Calculated properties

When an added Pd atom in CoSi2 (space group Fm-3m) (having taken the site of one Co, which it pushed off) is calculated with LAK + defect scattering theory (remark: not checked against measurements; less reliable, as a host atom has left its site), the residual resistivity per atomic percent in the dilute limit is 11.8 μΩ cm per at.%.

We ran LAK on r2SCAN geometries on a Ga atom (neighbours O at 1.83, 1.85, 1.85 and 1.87 Å; nearest metal Ga at 3.02 Å; 2.35 Å from the defect) at interstitial H (charge +1; as a hydroxyl; nearest metals Ga at 2.4 Å, Zn at 2.5 Å, Ga at 3.2 Å, Ga at 3.3 Å and In at 3.4 Å) in amorphous InGaZnO4 quenched at 270 K/ps (remark: such values missed their lab check; a learned potential made the glass) and found that its ⁷¹Ga NMR quadrupolar coupling parameter C_Q is -13.1 MHz and its electric-field-gradient (EFG) asymmetry η is 0.77.

We ran HSE06 on r2SCAN geometries on an O atom (bonded to 4 In at 2.12 to 2.48 Å) in amorphous oxide with a metal composition of In:Ga:Zn = 10:1:1 (defect-free, quenched sample 6) (remark: such values missed their lab check; a learned potential made the glass) and found that its ¹⁷O C_Q is 2.99 MHz.

When antimony incorporated on the nitrogen sublattice in tetragonal dititanium nitride (space group P42/mnm, tetragonal) is calculated with r2SCAN (remark: not checked against measurements), the Sb impurity formation energy, referenced to bulk Sb and N2 is 9.04 eV.

We ran r2SCAN+rVV10 on the adjacent Hf_Mo–O_S complex in free-standing monolayer 2H-MoS2 (remark: such values missed their lab check) and found that its ε(+/0) − E_v is -0.24 eV, its E_c − ε(+/0) is 2.01 eV, its position of the +1/0 defect transition level relative to E_vac is -6.40 eV, its ε(0/-) − E_v is 0.78 eV, its E_c − ε(0/-) is 0.99 eV and its position of the 0/-1 defect transition level relative to E_vac is -5.38 eV.

We ran B3LYP-D4/C-PCM on the intermediate in the aqueous cleavage of the Si-Sb bond of SiH2(OH)-SbH2 (a cluster model of antimony-doped silicon) by water (helped by H3PO4) (3 further explicit waters, etchant at 1 mol/L, direct path with no adduct; at this point: with the bond broken and a new group on the center) and found that its r(Si–Sb_leaving) is 4.361 angstrom.

When the band of the antisymmetric W-F stretch of F bonded to Mo and W (2 modes per cell) at the reacting site after the step WF6 → WF5* + F* on pristine Mo(110) (1.1 nm² cell) is calculated with PBEsol (remark: such values missed their lab check in r2SCAN+rVV10; the product may have lower forms), the intensity-weighted harmonic frequency ΣI_iω_i/ΣI_i is 499 1/cm.

When the reaction Ti* + 4 F* + 4 SiI4(g) → Ti vacancy + TiI4(g) + 4 SiFI3(g) at a top Ti atom (originally bonded to 4 O and 2 F) on fluorinated anatase TiO2(101) carrying 10.3 F/nm² (1.16 nm² cell) is calculated with ωB97M-V//r2SCAN+rVV10 (remark: r2SCAN+rVV10 missed its lab check on which materials etch), the ΔE_rxn per atom removed (overall reaction) is 2.76 eV.

When arsenic incorporated on the sulfur sublattice in stibnite antimony trisulfide (on the 4c site with 3 Sb neighbours at a mean 2.72 Å, with the pure elements as reservoirs) is calculated with HSE06 (remark: an unsure finite-size correction; not checked against measurements), the energy of formation for net charge +5 with the electron chemical potential at the VBM is -1.98 eV.

We ran PBEsol on HSE06 geometries on sulfur incorporated on the oxygen sublattice adjacent to strontium incorporated on the hafnium sublattice in monoclinic hafnium oxide (charge +1, spin 1/2, on the O site with 3 Hf at a mean 2.08 Å, about C1 symmetry, nucleus: Hf with 6 O at 2.02 to 2.21 Å and 1 S at 2.49 Å, 2.49 Å from the atom with the most spin) (remark: this charge is never the stable one; the isotropic part lacks core polarization) and found that its ¹⁷⁷Hf isotropic hyperfine parameter a_iso is -9.23 MHz and its ¹⁷⁷Hf anisotropic hyperfine parameter b (A∥ = a + 2b) is -0.65 MHz.

When a C atom (bonded to 2 C and N) of intact adsorbed aniline on a-Si3N4 with 4.3 F/nm² and 4.3 NH/nm² (coverage 0.86 per nm²) is calculated with r2SCAN on r2SCAN+rVV10 geometries (remark: one small patch, and a learned potential made the glass; the surface is metastable, as it has a lower form), the ground-state QTAIM charge of C is 0.24 e, the Bader charge on C in the core-hole state, including the charge of the hole is -0.87 e and the gain in QTAIM electron population of the adsorbate due to the core hole (exaggerates the charge transfer) is 0.12.

We ran PBEsol on polar orthorhombic (Pca21) Hf0.5Zr0.5O2 with Pr on 12.5% of the cation sites and compensating vacancies on 3.12% of the O sites (stress-free, one quasi-random Hf14Zr14Pr4O62 cell, single domain, axis 1 the long one and 3 along the polarization as counted from fluorite) (remark: not checked against measurements) and found that its piezoelectric stress coefficient e33 is -0.96 C m⁻², its piezoelectric stress coefficient e31 is -0.32 C m⁻², its piezoelectric stress coefficient e32 is -1.09 C m⁻², its piezoelectric stress coefficient e15 is 0.17 C m⁻² and its piezoelectric stress coefficient e24 is 0.75 C m⁻².

We ran r2SCAN on r2SCAN+rVV10 geometries on an N atom (in a molecule with no bond to the surface; bonded to 2 C and Si; accepting an H bond from O) of intact adsorbed SiMe3(NMe2) on hydroxylated α-Al2O3(0001), with 15.3 bridging OH per nm² (coverage 0.73 per nm²) and found that its ground-state QTAIM charge of N is -1.50 e, its Bader charge on N in the core-hole state, including the charge of the hole is -1.32 e and its gain in QTAIM electron population of the adsorbate due to the core hole (exaggerates the charge transfer) is 0.08.

We ran r2SCAN on aluminum incorporated on the zirconium sublattice adjacent to aluminum incorporated on the zirconium sublattice in baddeleyite (zirconia) (charge 0) (remark: such values missed their lab check) and found that its initial-state O 1s core-level binding-energy shift relative to the perfect crystal, averaged over 2 atoms 0.7 Å from the defect center is 1.74 eV, its initial-state O 1s core-level binding-energy shift relative to the perfect crystal, averaged over 2 atoms 2.7 Å from the defect center is -0.14 eV, its initial-state O 1s core-level binding-energy shift relative to the perfect crystal, averaged over 2 atoms 2.8 Å from the defect center is -0.23 eV, its initial-state O 1s core-level binding-energy shift relative to the perfect crystal, averaged over 2 atoms 3.1 Å from the defect center is -0.19 eV, its initial-state O 1s core-level binding-energy shift relative to the perfect crystal, averaged over 2 atoms 3.3 Å from the defect center is -0.29 eV and its initial-state O 1s core-level binding-energy shift relative to the perfect crystal, averaged over 2 atoms 4.0 Å from the defect center is -0.16 eV.

When an ordered monolayer of the phosphonic acid C12H27O3P (R-PO(OH)2 → RPO3H* + ½ H2, R = dodecyl) on clean nickel (111) surface (3.21 molecules per nm², 1 per cell) is calculated with optB88-vdW on rev-vdW-DF2 geometries (remark: this kind of calculation missed its lab check; such changes were mostly too negative; noisy by about 0.05 eV), the change in work function after coating (Δφ) is -0.92 eV.

We ran HSE06-D3(BJ)//r2SCAN+rVV10 on the reaction Sn-O-H* + LaCp3 → Sn-O-La(C5H5)2* + CpH (next cycle's ligand exchange; following O-H* + SnCl4 → O-SnCl3* + HCl and then O-SnCl3* + H2O → O-SnCl2(OH)* + HCl and then O-SnCl2(OH)* + H2O → O-SnCl(OH)2* + HCl and then O-SnCl(OH)2* + H2O → O-Sn(OH)3* + HCl; the grafted Sn is bonded to one O and one OH of the surface) on OH-terminated α-cristobalite SiO2(101) with 4.9 OH nm⁻² as single silanols (1.63 nm² cell) (remark: the starting surface has a lower form) and found that its E_LUMO of the reacted slab vs. vacuum (any gas-phase product removed) is -2.39 eV.

When cleavage of hydrogen from surface-bound AlH(CH3), with Al(CH3) and H both staying adsorbed, on NiAl(100) terminated by aluminum is calculated with harmonic transition-state theory on RPBE//rev-vdW-DF2, the decadic logarithm of the forward rate coefficient in s⁻¹ at 200 °C is 9.9, the decadic logarithm of the forward rate coefficient in s⁻¹ at 300 °C is 10.5, the decadic logarithm of the forward rate coefficient in s⁻¹ at 400 °C is 10.9 and the log10 of the reverse rate constant in s⁻¹ at 300 °C, per site at unit coverages is 7.2.

When an In atom (bonded to 6 O at 2.07 to 2.52 Å) in a-In2O3 (defect-free, quenched sample 6) is calculated with HSE06 on r2SCAN geometries (remark: such values missed their lab check, which had only other elements; a learned potential made the glass), the ¹¹⁵In quadrupolar coupling constant C_Q is 167 MHz.

When H3O⁺-mediated Ga–As bond hydrolysis in GaCl2(H2O)–AsH2 (GaAs cluster model) in aqueous solution (3 further explicit waters, etchant at 1 mol/L, hydrolysis) is calculated with PBE0-D3(BJ)/SMD//B3LYP-D4 (remark: this method missed its lab check; includes the metal's uptake of water; the metal may hold too few waters), the ΔG of INT relative to isolated reactants at 25 °C (bond uncleaved, no new non-water ligand on the metal) is 38.3 kJ/mol.

When an O atom (bonded to 2 In and 1 Ga; 2.99 Å from the defect) at an O vacancy holding one H (charge +1; as H on metal; the missing O was bonded to 1 In and 2 Ga; nearest metals Ga at 1.6 Å, Ga at 2.8 Å, In at 2.8 Å, In at 2.9 Å and Zn at 3.2 Å) in amorphous In-Ga-Zn oxide (In:Ga:Zn = 1:2:1) is calculated with r2SCAN (remark: such values missed their lab check; a learned potential made the glass), the ¹⁷O C_Q is 3.41 MHz and the electric-field-gradient (EFG) asymmetry η is 0.14.

We ran r2SCAN+rVV10 on the etch step (*Si)(*SiH)2Si• + COF2(g) → (*Si)(*SiH)2SiF + COF(g) (the dangling bond taking F from COF2) on H/Si(110) at a coverage of one H on every top-layer Si atom (1.25 nm² cell) and found that its outward dipole moment of the cell at the TS relative to the unreacted surface is -0.23 e Å, its Hirshfeld atomic charge q(Si) of the reacting atom at the TS is 0.09 e, its Hirshfeld atomic charge q(C) of the reacting atom at the TS is 0.26 e, its Hirshfeld atomic charge q(F) of the reacting atom at the TS is -0.09 e and its dipole moment change Δμ_z per cell (z pointing out of the surface, after minus before the step, any volatile product removed) is -0.09 e Å.

When a Zn atom (bonded to 3 O; to 4 O without the defect; 1.77 Å from the defect) at an O vacancy (charge 0; the missing O was bonded to 1 In, 1 Ga and 2 Zn; nearest metals Ga at 1.3 Å, Zn at 1.8 Å, Zn at 1.9 Å, In at 2.4 Å and In at 3.3 Å) in amorphous oxide with a metal composition of In:Ga:Zn = 2:3:1 is calculated with HSE06 on r2SCAN geometries (remark: such values missed their lab check; a learned potential made the glass), the ⁶⁷Zn quadrupolar coupling constant C_Q is 12.2 MHz.

When randomly distributed substitutional As on Cu sites in cubic copper (space group Fm-3m, cubic) (12.0 per 100 lattice sites) is calculated with r2SCAN on PBEsol geometries, the rough proportion of the projected density of states (PDOS) at the Fermi energy due to copper is 88 % and the rough proportion of the projected density of states (PDOS) at the Fermi energy due to arsenic is 12 %.

We ran ωB97X-D3(BJ) on the reactant complex of the gas-phase ligand exchange Rh(EtCp)(cod) + AlCl3 → Rh(cod)Cl + Al(EtCp)Cl2 (singlet; cod: 1,5-cyclooctadiene) and found that its d(Rh–C) for the bond broken by the reaction is 2.20 angstrom, its Mayer bond order (MBO) of the Rh–C bond cleaved during the reaction is 1.63, its d(Al–Cl) for the bond broken by the reaction is 2.11 angstrom, its Mayer bond order (MBO) of the Al–Cl bond cleaved during the reaction is 1.12, its rhodium–chlorine distance for the bond that the reaction forms is 5.13 angstrom and its Mayer bond order (MBO) of the Rh–Cl bond created during the reaction is 0.00.